Simulation summary

| crystal | space group | theory | result |
|---|---|---|---|
| zinc silicon nitride (ZnSiN2) | R3m, no. 160 | vdW-DF | bulk modulus 152 GPa |
| antifluorite Rb2Te | Fm-3m | PET-OMAD-S (machine-learned potential) | Poisson's ratio (Hill average) 0.294; longitudinal speed of sound in a polycrystal 2.477 km/s; transverse speed of sound in a polycrystal 1.339 km/s; elastic Debye temperature 120.8 K |